Relaxed structures from a DFT study of interstitial C near the interface of nitrided SiO2 on the polar faces of 4H-SiC

They can include metastable forms and reference structures, such as a clean host or a free molecule. Learned potentials proposed many of the starting structures, and made any amorphous part.

A periodic cell (C84H3N13O62Si122), relaxed in r2SCAN:
284
Lattice="11.0972 0 0 -0.4268 11.089 0 -0.4669 -0.38 26.8402" pbc="T T T"
C 7.982 0.717 0.585
C 2.032 2.096 0.74
C 3.283 7.296 0.707
C 0.195 7.963 0.691
C 10.13 2.954 0.833
C 6.326 6.52 0.757
N 5.007 1.394 0.936
C 1.218 5.076 0.882
N 8.374 8.8 0.891
N 5.407 9.578 0.876
N 10.546 10.989 0.914
N 7.097 3.62 0.989
N 4.197 4.3 0.983
N 9.251 5.833 1.007
N 2.451 10.267 0.962
Si 9.732 1.149 1.334
Si 5.025 7.864 1.287
Si 1.992 8.566 1.331
Si 10.044 9.306 1.304
Si 7.104 10.02 1.269
Si 1.581 0.346 1.368
Si 6.681 1.917 1.371
Si 3.762 2.607 1.379
Si 0.766 3.354 1.45
Si 8.777 4.147 1.448
Si 2.947 5.528 1.442
Si 8.045 7.086 1.394
Si 4.141 10.773 1.37
Si 5.844 4.788 1.452
Si -0.158 6.264 1.473
C 9.688 1.145 3.232
C 4.996 7.784 3.203
C 1.994 8.507 3.231
C 10.127 9.251 3.216
C 7.132 10.038 3.195
C 1.582 0.393 3.258
C 6.713 1.869 3.258
C 3.719 2.604 3.272
C 0.75 3.348 3.311
C 8.834 4.101 3.312
C 5.859 4.837 3.315
C 2.887 5.574 3.306
C -0.118 6.299 3.323
C 7.979 7.066 3.274
C 4.147 10.745 3.257
Si 6.282 0.15 3.886
Si 3.293 0.881 3.897
Si 0.305 1.617 3.896
Si 8.411 2.365 3.9
Si 5.431 3.1 3.911
Si 2.459 3.84 3.924
Si 10.55 4.574 3.932
Si 7.56 5.34 3.928
Si 4.588 6.073 3.912
Si 1.594 6.798 3.911
Si 9.691 7.549 3.905
Si 6.703 8.307 3.862
Si 3.713 9.017 3.865
Si 0.726 9.75 3.875
Si 8.841 10.497 3.854
C 6.285 0.146 5.785
C 3.299 0.882 5.79
C 0.309 1.616 5.785
C 8.421 2.361 5.791
C 5.441 3.102 5.797
C 2.456 3.843 5.804
C 10.556 4.579 5.808
C 7.565 5.334 5.808
C 4.588 6.071 5.798
C 1.595 6.799 5.8
C 9.694 7.545 5.792
C 6.704 8.29 5.771
C 3.719 9.012 5.773
C 0.735 9.745 5.773
C 8.844 10.488 5.758
Si 1.59 0.378 6.397
Si 9.698 1.118 6.395
Si 6.716 1.868 6.418
Si 3.737 2.608 6.413
Si 0.744 3.345 6.41
Si 8.841 4.093 6.41
Si 5.861 4.832 6.424
Si 2.884 5.571 6.416
Si -0.12 6.313 6.41
Si 7.987 7.058 6.418
Si 5.004 7.792 6.415
Si 2.016 8.521 6.418
Si 10.126 9.265 6.408
Si 7.138 10.006 6.405
Si 4.151 10.737 6.41
C 1.596 0.372 8.276
C 9.702 1.111 8.274
C 6.72 1.869 8.306
C 3.745 2.611 8.29
C 0.748 3.345 8.29
C 8.84 4.096 8.283
C 5.861 4.827 8.312
C 2.89 5.569 8.294
C -0.121 6.316 8.287
C 7.995 7.05 8.311
C 5.007 7.783 8.307
C 2.019 8.518 8.316
C 10.131 9.266 8.302
C 7.14 10.001 8.298
C 4.153 10.734 8.306
Si -0.105 -0.1 8.928
Si 7.999 0.634 8.932
Si 5.012 1.374 8.934
Si 2.046 2.087 8.882
Si 10.106 2.845 8.867
Si 7.145 3.598 8.938
Si 4.158 4.335 8.947
Si 1.177 5.103 8.89
Si 9.283 5.811 8.935
Si 6.287 6.552 8.942
Si 3.302 7.285 8.95
Si 0.305 8.028 8.945
Si 8.424 8.777 8.935
Si 5.434 9.501 8.939
Si 2.444 10.243 8.945
C 2.059 2.077 10.74
C 10.104 2.841 10.716
C -0.095 -0.094 10.832
C 8.005 0.636 10.829
C 5.011 1.375 10.826
C 7.157 3.6 10.834
C 1.183 5.113 10.752
C 9.293 5.805 10.841
C 6.296 6.546 10.838
C 8.427 8.781 10.829
C 5.432 9.488 10.836
C 4.164 4.335 10.857
C 3.299 7.275 10.855
C 0.296 8.022 10.853
C 2.442 10.237 10.854
Si 0.749 3.341 11.151
Si 9.726 1.148 11.433
Si 6.718 1.874 11.444
Si 8.884 4.066 11.443
Si 8.009 7.05 11.441
Si 4.163 10.735 11.447
Si 1.606 0.403 11.483
Si 3.719 2.605 11.453
Si 5.885 4.824 11.481
Si 2.862 5.548 11.489
Si -0.097 6.283 11.493
Si 5.008 7.753 11.482
Si 2.003 8.502 11.469
Si 10.13 9.281 11.465
Si 7.134 10.002 11.451
C 0.755 3.336 12.876
C 9.746 1.174 13.33
C 6.707 1.881 13.315
C 8.021 7.056 13.309
C 1.992 8.499 13.348
C 7.127 10.008 13.337
C 4.168 10.722 13.329
C 3.704 2.611 13.358
C 8.926 4.048 13.363
C 5.928 4.828 13.4
C 2.846 5.512 13.433
C 4.994 7.721 13.4
C 10.123 9.306 13.371
C 1.61 0.425 13.458
C -0.092 6.261 13.463
Si 0.379 1.841 13.891
Si 8.427 2.355 13.938
Si 2.235 3.738 13.889
Si -0.349 4.386 13.907
Si 7.69 5.328 13.932
Si 3.716 8.994 13.883
Si 8.822 10.554 13.929
Si 6.282 0.16 13.961
Si 3.351 0.882 13.979
Si 5.436 3.116 13.98
Si 9.701 7.576 13.963
Si 6.72 8.265 13.97
Si 0.729 9.761 14.016
Si 4.575 5.964 14.052
Si 1.611 6.763 14.09
C 0.759 3.297 15.198
O 8.016 5.444 15.544
H 6.727 8.256 15.453
O 3.537 8.976 15.498
O 3.645 0.928 15.602
O 8.414 2.179 15.578
O 8.582 10.725 15.558
N 6.333 0.403 15.719
N 5.355 3.067 15.731
O 4.556 5.669 15.69
N 9.548 7.754 15.689
N 0.735 9.482 15.751
N 1.719 6.893 15.897
Si 7.973 0.735 16.222
Si 5.048 1.434 16.291
H 0.746 3.264 16.288
Si 2.168 8.593 16.267
Si 9.034 6.301 16.457
Si -0.624 8.855 16.638
Si 4.989 4.45 16.699
O 10.457 5.502 16.703
Si 0.71 6.296 17.17
O 6.175 5.037 17.628
O 0.211 7.808 17.714
O 2.65 8.966 17.741
O 8.076 0.821 17.802
O 3.867 3.946 17.798
O 8.297 6.605 17.841
O 9.685 9.633 17.761
O 4.798 1.51 17.889
Si 6.899 6.153 18.524
Si 3.87 2.587 18.708
O 1.112 5.725 18.65
O 6.006 7.484 18.687
O 0.606 0.042 18.894
O 2.332 2.099 18.907
O 6.189 10.145 19.104
Si 7.849 0.117 19.239
Si 2.75 9.287 19.295
Si 10.234 9.911 19.377
C 0.203 8.19 19.467
O 3.086 -0.251 19.677
Si 1.809 0.768 19.667
Si 5.688 8.72 19.676
O 8.731 10.48 19.775
Si 0.244 6.33 19.942
O 1.487 8.418 19.871
O 4.094 8.709 19.923
O 7.261 5.5 19.95
O 9.883 5.682 19.999
O 7.471 1.333 20.239
O 4.498 2.732 20.184
Si 8.591 5.138 20.788
O 8.823 3.547 20.914
O -0.42 9.845 21.038
O 6.389 8.441 21.093
O 1.374 1.011 21.221
O 0.998 6.08 21.345
Si 7.818 2.384 21.41
Si 5.002 2.505 21.697
O 6.464 3.18 21.836
Si 0.69 -0.235 22.048
O 5.278 0.964 22.131
O 8.473 5.845 22.23
O 7.939 10.167 22.323
Si 6.745 9.111 22.508
O 8.472 1.638 22.678
O 3.909 3.082 22.716
Si 1.203 5.92 22.939
O 1.413 10.097 22.908
O 10.669 0.3 23.076
Si 9.077 0.227 23.193
O 5.468 9.807 23.212
O 1.78 4.453 23.281
O 7.256 7.935 23.44
Si 7.659 6.395 23.5
O 2.28 6.994 23.464
Si 5.352 0.195 23.553
O 6.312 5.52 23.692
O -0.165 6.167 23.744
Si 3.059 3.705 23.922
O 3.872 0.185 24.139
Si 2.127 10.393 24.317
O 8.685 -0.079 24.75
O 6.241 0.878 24.734
O 4.039 4.706 24.727
O 4.565 7.294 24.665
Si 5.208 5.808 24.826
O 8.562 6.377 24.824
Si 2.973 7.516 24.816
O 2.495 2.62 24.976
O 2.567 9.038 25.05
Si 10.089 6.031 25.116
O 1.57 0.143 25.268
O -0.098 2.101 25.254
O 8.277 2.363 25.384
O 10.047 4.446 25.485
Si 7.635 0.855 25.565
Si 1.399 1.683 25.712
Si 9.732 2.905 25.858
O 2.523 6.668 26.135
O -0.346 7.159 26.119
O 6.035 5.799 26.209
H 0.799 4.695 26.633

A periodic cell (C84H3N13O62Si122), relaxed in r2SCAN:
284
Lattice="11.0972 0 0 -0.4268 11.089 0 -0.4669 -0.38 26.8402" pbc="T T T"
C 7.982 0.695 0.552
C 2.024 2.06 0.723
C 3.283 7.287 0.709
C 0.204 7.947 0.688
C 10.126 2.938 0.8
C 6.336 6.512 0.768
N 5.003 1.378 0.928
C 1.213 5.058 0.868
N 8.372 8.786 0.892
N 5.403 9.565 0.873
N 10.542 10.971 0.902
N 7.093 3.608 0.975
N 4.192 4.285 0.981
N 9.248 5.824 1.01
N 2.448 10.25 0.95
Si 9.726 1.134 1.311
Si 5.025 7.852 1.287
Si 1.991 8.551 1.336
Si 10.044 9.288 1.297
Si 7.101 10.006 1.26
Si 1.575 0.325 1.365
Si 6.68 1.902 1.351
Si 3.756 2.589 1.366
Si 0.761 3.333 1.427
Si 8.775 4.135 1.432
Si 5.84 4.776 1.444
Si 2.942 5.514 1.433
Si 8.047 7.076 1.406
Si 4.137 10.758 1.364
Si -0.16 6.25 1.467
C 9.682 1.135 3.217
C 6.709 1.858 3.245
C 4.993 7.774 3.204
C 1.991 8.499 3.234
C 10.125 9.241 3.213
C 7.128 10.029 3.19
C 1.577 0.38 3.255
C 3.712 2.593 3.263
C 0.744 3.336 3.295
C 8.83 4.09 3.301
C 5.855 4.828 3.309
C 2.881 5.564 3.3
C -0.12 6.289 3.32
C 7.979 7.058 3.282
C 4.141 10.735 3.253
Si 8.837 10.488 3.846
Si 6.276 0.142 3.879
Si 3.287 0.871 3.893
Si 0.299 1.607 3.886
Si 8.406 2.355 3.889
Si 5.426 3.09 3.901
Si 2.453 3.83 3.915
Si 10.546 4.563 3.923
Si 7.556 5.33 3.923
Si 4.583 6.064 3.908
Si 1.59 6.788 3.91
Si 9.689 7.54 3.905
Si 6.699 8.299 3.862
Si 3.709 9.008 3.865
Si 0.721 9.74 3.875
C 6.277 0.142 5.782
C 3.292 0.877 5.788
C 0.301 1.612 5.779
C 8.412 2.356 5.784
C 5.433 3.097 5.791
C 2.449 3.838 5.799
C 10.549 4.574 5.803
C 7.558 5.328 5.804
C 4.581 6.068 5.796
C 1.589 6.795 5.801
C 9.689 7.541 5.793
C 6.695 8.286 5.772
C 3.712 9.008 5.775
C 0.728 9.74 5.774
C 8.837 10.484 5.755
Si 1.583 0.375 6.395
Si 9.691 1.115 6.39
Si 6.708 1.864 6.414
Si 3.729 2.605 6.41
Si 0.737 3.34 6.406
Si 8.834 4.089 6.404
Si 5.853 4.829 6.421
Si 2.877 5.568 6.415
Si -0.127 6.309 6.409
Si 7.979 7.054 6.416
Si 4.995 7.789 6.417
Si 2.009 8.518 6.42
Si 10.118 9.262 6.408
Si 7.129 10.003 6.403
Si 4.143 10.734 6.41
C 1.588 0.373 8.277
C 9.692 1.112 8.271
C 6.709 1.87 8.306
C 3.737 2.612 8.29
C 0.739 3.346 8.288
C 8.83 4.097 8.279
C 5.85 4.83 8.312
C 2.881 5.571 8.296
C -0.13 6.317 8.287
C 7.982 7.052 8.311
C 4.994 7.786 8.312
C 2.009 8.52 8.321
C 10.121 9.267 8.303
C 7.128 10.002 8.299
C 4.143 10.735 8.31
Si -0.113 -0.097 8.927
Si 7.989 0.637 8.93
Si 5 1.374 8.938
Si 2.038 2.089 8.883
Si 10.097 2.847 8.862
Si 7.134 3.601 8.934
Si 4.147 4.336 8.948
Si 1.167 5.105 8.89
Si 9.271 5.814 8.93
Si 6.273 6.556 8.946
Si 0.296 8.03 8.948
Si 8.412 8.78 8.933
Si 5.422 9.504 8.946
Si 3.291 7.288 8.958
Si 2.434 10.245 8.951
C 2.05 2.083 10.744
C 10.093 2.848 10.711
C -0.104 -0.086 10.832
C 7.993 0.644 10.828
C 4.997 1.377 10.836
C 7.143 3.609 10.831
C 1.171 5.121 10.753
C 9.276 5.814 10.834
C 6.274 6.559 10.846
C 8.413 8.789 10.826
C 4.151 4.34 10.86
C 3.283 7.284 10.87
C 0.285 8.031 10.86
C 5.416 9.496 10.851
C 2.43 10.243 10.864
Si 0.738 3.348 11.149
Si 9.715 1.156 11.427
Si 6.705 1.884 11.441
Si 8.873 4.075 11.433
Si 7.991 7.06 11.436
Si 1.597 0.412 11.491
Si 3.71 2.612 11.463
Si 5.87 4.834 11.482
Si 2.85 5.553 11.495
Si -0.116 6.291 11.49
Si 4.986 7.767 11.507
Si 1.991 8.513 11.488
Si 10.115 9.291 11.46
Si 7.122 10.011 11.454
Si 4.145 10.739 11.469
C 0.744 3.346 12.874
C 9.735 1.185 13.325
C 6.694 1.896 13.311
C 8.915 4.062 13.348
C 7.999 7.071 13.302
C 7.115 10.022 13.344
C 3.697 2.625 13.374
C 5.913 4.845 13.4
C 2.833 5.52 13.441
C 4.965 7.744 13.445
C 1.972 8.514 13.379
C 10.102 9.325 13.363
C 4.146 10.73 13.365
C 1.602 0.439 13.475
C -0.119 6.271 13.454
Si 0.369 1.852 13.89
Si 8.418 2.373 13.917
Si 2.222 3.747 13.893
Si -0.361 4.394 13.905
Si 7.676 5.34 13.918
Si 8.808 10.572 13.927
Si 6.268 0.175 13.957
Si 3.344 0.905 14.016
Si 5.433 3.138 13.991
Si 9.676 7.599 13.954
Si 6.705 8.278 13.983
Si 3.683 9.014 13.964
Si 0.698 9.779 14.026
Si 4.562 5.976 14.074
Si 1.582 6.765 14.082
C 0.75 3.294 15.194
O 8.008 5.444 15.528
H 6.728 8.275 15.464
O 3.662 0.984 15.642
O 8.418 2.203 15.555
O 3.446 9.029 15.599
O 8.588 10.745 15.576
N 6.333 0.418 15.705
N 5.399 3.107 15.749
O 4.577 5.688 15.715
N 9.484 7.791 15.678
N 0.655 9.512 15.766
N 1.675 6.876 15.862
Si 7.957 0.774 16.203
Si 5.084 1.475 16.308
H 0.733 3.255 16.282
Si 2.049 8.553 16.273
Si 9.085 6.271 16.403
O 10.489 5.421 16.587
Si 5.059 4.496 16.737
Si 10.352 8.949 16.655
Si 0.738 6.191 17.17
O 6.219 5.13 17.682
O 7.979 0.94 17.777
O 3.966 3.95 17.845
O 8.452 6.554 17.828
C -0.04 7.719 17.832
O 9.627 9.826 17.831
O 4.951 1.536 17.926
O 2.193 8.657 17.856
Si 7.045 6.219 18.54
O 1.246 5.653 18.631
O 6.273 7.633 18.633
O 0.547 0.491 18.748
Si 4.059 2.619 18.784
O 2.598 1.996 19.041
O -0.24 7.794 19.058
Si 10.102 10.509 19.238
Si 7.743 0.438 19.288
O 6.3 10.268 19.281
Si 2.579 8.888 19.42
O 4.154 8.716 19.577
Si 5.741 8.782 19.631
Si 1.859 0.727 19.672
O 2.326 10.463 19.715
O 9.199 0.058 19.847
O 7.48 5.63 19.965
Si 0.684 6.455 20.026
O 7.324 1.704 20.186
O 4.69 2.872 20.237
O 10.193 5.906 20.233
O 1.771 7.776 20.249
O -0.338 9.839 20.604
Si 8.831 5.342 20.834
O 8.934 3.726 20.984
O 6.194 8.385 21.123
O 1.363 0.936 21.216
Si 7.87 2.606 21.431
O 1.217 5.701 21.401
Si 5.107 2.619 21.775
Si 0.223 10.705 21.877
O 6.538 3.338 22.012
O 5.377 1.058 22.149
O 7.682 10.271 22.132
O 8.539 6.026 22.263
Si 6.599 9.131 22.482
O 8.558 1.695 22.572
O 3.94 3.123 22.753
O 1.297 9.931 22.812
O 10.54 0.013 22.851
Si 8.966 0.206 23.034
Si 1.279 5.795 22.99
O 5.33 9.805 23.215
Si 5.281 0.221 23.531
Si 7.697 6.529 23.517
O 2.339 6.918 23.472
O 7.266 8.069 23.452
O 1.791 4.377 23.565
O 6.367 5.626 23.701
O -0.116 6.142 23.734
O 3.737 0.206 23.927
Si 3.143 3.663 24.041
Si 2.046 10.348 24.192
O 8.583 -0.103 24.595
O 4.585 7.301 24.719
O 6.146 0.851 24.768
O 4.155 4.668 24.804
O 8.612 6.508 24.834
Si 2.986 7.511 24.81
Si 5.268 5.832 24.851
O 2.57 9.045 24.965
O 2.631 2.522 25.068
Si 10.114 6.041 25.093
O 1.506 0.113 25.156
O -0.058 2.137 25.213
O 8.288 2.31 25.338
Si 7.601 0.821 25.512
O 9.977 4.452 25.456
Si 1.418 1.64 25.689
Si 9.733 2.893 25.817
O 2.518 6.688 26.138
O -0.299 7.136 26.122
O 6.113 5.835 26.224
H 0.792 4.686 26.617

A periodic cell (C84H3N13O62Si122, charge +2), relaxed in r2SCAN:
284
Lattice="11.0972 0 0 -0.4268 11.089 0 -0.4669 -0.38 26.8402" pbc="T T T"
C 7.996 0.668 0.564
C 2.035 2.052 0.692
C 3.287 7.293 0.724
C 0.201 7.935 0.692
C 10.124 2.922 0.795
C 6.329 6.514 0.796
N 5.009 1.367 0.917
C 1.212 5.052 0.856
N 8.375 8.771 0.891
N 5.407 9.552 0.875
N 2.45 10.238 0.934
N 10.547 10.96 0.895
N 7.097 3.6 0.964
N 4.196 4.278 0.971
N 9.25 5.815 0.996
Si 9.735 1.117 1.33
Si 5.025 7.852 1.325
Si 10.044 9.278 1.308
Si 7.104 9.985 1.281
Si 1.58 0.314 1.364
Si 6.682 1.892 1.356
Si 3.765 2.581 1.368
Si 0.764 3.324 1.422
Si 8.775 4.127 1.438
Si 2.943 5.507 1.431
Si 8.05 7.067 1.421
Si 1.99 8.546 1.352
Si 4.14 10.748 1.371
Si 5.843 4.765 1.456
Si -0.16 6.241 1.477
C 1.579 0.375 3.249
C 9.685 1.125 3.222
C 6.712 1.848 3.243
C 4.991 7.769 3.223
C 1.988 8.495 3.24
C 10.125 9.233 3.216
C 7.129 10.018 3.198
C 3.713 2.585 3.259
C 0.746 3.327 3.287
C 8.832 4.081 3.3
C 5.856 4.819 3.312
C 2.881 5.56 3.295
C -0.12 6.281 3.321
C 7.98 7.048 3.288
C 4.141 10.727 3.254
Si 6.277 0.133 3.886
Si 3.287 0.865 3.897
Si 0.302 1.6 3.89
Si 8.408 2.347 3.896
Si 5.427 3.081 3.906
Si 2.454 3.824 3.916
Si 10.548 4.555 3.927
Si 7.558 5.321 3.933
Si 4.581 6.055 3.918
Si 1.59 6.782 3.917
Si 9.69 7.533 3.916
Si 6.7 8.289 3.878
Si 3.707 9.004 3.88
Si 0.72 9.736 3.883
Si 8.838 10.479 3.858
C 6.277 0.134 5.786
C 3.29 0.871 5.79
C 0.302 1.606 5.78
C 8.413 2.349 5.787
C 5.433 3.089 5.793
C 2.448 3.833 5.798
C 10.55 4.567 5.805
C 7.558 5.321 5.81
C 4.58 6.059 5.802
C 1.588 6.788 5.805
C 9.689 7.534 5.8
C 6.696 8.278 5.782
C 3.71 9.002 5.783
C 0.726 9.735 5.779
C 8.837 10.476 5.761
Si 1.582 0.369 6.402
Si 9.692 1.108 6.397
Si 6.708 1.857 6.419
Si 3.727 2.599 6.414
Si 0.737 3.334 6.411
Si 8.835 4.082 6.412
Si 5.852 4.821 6.428
Si 2.876 5.561 6.422
Si -0.127 6.302 6.417
Si 7.98 7.046 6.427
Si 4.994 7.781 6.426
Si 2.007 8.512 6.428
Si 10.118 9.255 6.418
Si 7.129 9.996 6.412
Si 4.141 10.728 6.417
C 1.584 0.367 8.284
C 9.692 1.105 8.278
C 6.708 1.864 8.309
C 3.733 2.607 8.294
C 0.738 3.341 8.293
C 8.83 4.092 8.287
C 5.849 4.824 8.319
C 2.878 5.565 8.304
C -0.131 6.311 8.296
C 7.982 7.046 8.322
C 4.994 7.779 8.32
C 2.006 8.513 8.329
C 10.119 9.259 8.315
C 7.128 9.995 8.307
C 4.141 10.729 8.314
Si -0.116 -0.106 8.937
Si 7.988 0.63 8.934
Si 4.998 1.37 8.936
Si 2.034 2.083 8.887
Si 10.096 2.84 8.868
Si 7.133 3.595 8.937
Si 1.164 5.1 8.898
Si 9.271 5.81 8.94
Si 8.412 8.773 8.947
Si 5.422 9.499 8.949
Si 4.145 4.331 8.953
Si 6.274 6.549 8.953
Si 3.288 7.283 8.963
Si 0.293 8.024 8.959
Si 2.432 10.239 8.955
C 2.042 2.075 10.749
C 10.091 2.841 10.719
C -0.11 -0.099 10.849
C 7.99 0.637 10.835
C 4.993 1.375 10.833
C 7.141 3.603 10.835
C 1.165 5.117 10.766
C 8.411 8.781 10.849
C 4.148 4.337 10.871
C 9.276 5.812 10.851
C 6.279 6.552 10.857
C 3.281 7.28 10.878
C 0.282 8.025 10.879
C 5.416 9.493 10.854
C 2.427 10.238 10.872
Si 0.734 3.342 11.155
Si 9.712 1.148 11.433
Si 6.701 1.876 11.434
Si 8.871 4.072 11.431
Si 1.59 0.403 11.495
Si 3.701 2.604 11.457
Si 5.872 4.829 11.486
Si 2.845 5.551 11.498
Si -0.117 6.288 11.507
Si 7.992 7.053 11.459
Si 4.989 7.763 11.498
Si 1.988 8.509 11.495
Si 10.11 9.279 11.487
Si 7.12 10.007 11.462
Si 4.144 10.739 11.46
C 0.741 3.339 12.882
C 9.728 1.178 13.335
C 6.687 1.889 13.308
C 8.915 4.062 13.345
C 7.998 7.063 13.343
C 3.682 2.614 13.37
C 5.916 4.839 13.417
C 4.969 7.741 13.432
C 1.971 8.516 13.395
C 10.093 9.306 13.415
C 7.11 10.018 13.361
C 4.144 10.734 13.356
C 1.588 0.428 13.491
C 2.827 5.521 13.454
C -0.118 6.271 13.502
Si 0.359 1.846 13.9
Si 8.412 2.377 13.896
Si 2.216 3.743 13.898
Si -0.365 4.386 13.907
Si 7.689 5.328 13.948
Si 3.696 9.017 13.932
Si 6.26 0.172 13.955
Si 3.329 0.894 14.009
Si 5.415 3.123 13.961
Si 4.559 5.983 14.048
Si 9.666 7.579 14.012
Si 6.697 8.275 13.993
Si 8.803 10.569 13.95
Si 1.592 6.776 14.102
Si 0.691 9.772 14.051
C 0.737 3.292 15.205
O 8.393 2.241 15.54
H 6.709 8.271 15.478
O 3.627 0.951 15.649
O 8.091 5.406 15.565
O 3.511 9.05 15.57
O 8.569 10.765 15.6
N 6.316 0.43 15.724
N 5.329 3.082 15.72
O 4.555 5.716 15.701
N 9.506 7.729 15.777
N 0.675 9.494 15.812
N 1.713 6.939 15.92
Si 7.946 0.811 16.169
Si 5.042 1.463 16.294
H 0.718 3.26 16.293
Si 2.127 8.626 16.275
Si 9.124 6.203 16.505
Si 5.003 4.477 16.649
Si -0.637 8.811 16.716
O 10.57 5.439 16.769
Si 0.739 6.366 17.2
O 6.243 5 17.553
O 8.039 1.025 17.75
O 3.94 4.027 17.835
O 0.04 7.741 17.809
O 2.414 8.891 17.83
O 4.886 1.569 17.929
O 9.754 9.728 17.882
O 8.467 6.315 17.983
Si 6.951 6.075 18.472
O 6.218 7.505 18.526
O 0.724 0.531 18.642
O 1.386 5.876 18.669
Si 4.084 2.715 18.77
O 6.74 10.068 19.127
Si 10.271 10.579 19.144
Si 7.938 0.375 19.19
O 2.609 2.228 19.197
Si 2.845 9.2 19.319
Si 5.945 8.73 19.526
O 4.396 9.044 19.542
Si 1.919 0.879 19.678
O 9.433 0.241 19.785
O 2.508 10.707 19.756
O 6.985 5.461 19.983
Si 1.243 6.715 20.035
C -0.622 7.325 20.053
O 7.309 1.479 20.202
O 4.826 2.986 20.2
O 9.387 7.502 20.247
O 2.101 8.037 20.218
O -0.179 9.807 20.475
O 8.852 3.641 20.827
O 6.344 8.285 21.023
O 1.289 0.988 21.183
Si 7.731 4.775 21.185
Si 8.013 2.337 21.344
O 1.111 5.89 21.389
Si 5.16 2.754 21.744
O 6.738 3.476 21.835
Si 0.292 10.68 21.813
O 7.796 10.166 22.089
O 5.606 1.29 22.229
O 8.265 5.818 22.253
Si 6.631 9.087 22.387
O 8.656 1.586 22.572
O 4.051 3.313 22.727
O 1.41 9.941 22.707
O 10.6 -0.137 22.814
Si 1.213 5.859 23.033
O 5.35 9.874 22.964
Si 9.044 0.067 23.065
O 1.793 4.412 23.402
O 7.174 8.014 23.427
Si 5.359 0.258 23.477
O 2.232 7.003 23.5
Si 7.577 6.479 23.583
O 3.788 0.298 23.733
O 6.261 5.551 23.738
O -0.215 6.111 23.711
Si 3.113 3.716 24.007
Si 2.126 10.418 24.096
O 8.619 -0.199 24.6
O 4.555 7.317 24.623
O 6.192 0.725 24.779
O 8.564 6.483 24.818
Si 2.976 7.59 24.811
O 4.029 4.723 24.857
Si 5.174 5.848 24.9
O 2.696 9.155 24.888
O 1.559 0.148 25.046
O 2.591 2.54 24.958
Si 10.062 6.008 25.128
O -0.065 2.117 25.186
O 8.307 2.226 25.3
O 9.931 4.414 25.422
Si 7.641 0.738 25.547
Si 1.419 1.643 25.664
Si 9.724 2.852 25.823
O 2.511 6.79 26.134
O -0.332 7.116 26.109
O 6.055 5.886 26.227
H 0.786 4.683 26.605
